Calculated properties

HfO2 (space group Pca2_1), titanium-for-hafnium substitution, charge -1, spin 1/2, about C1 symmetry, nucleus: Hf with 7 O at 2.05 to 2.29 Å, 3.37 Å from the atom with the most spin by r2SCAN on HSE06 geometries (remark: the electron may be partly the host's own) → site spin magnetisation (Voronoi-cell integration) 0.003 electrons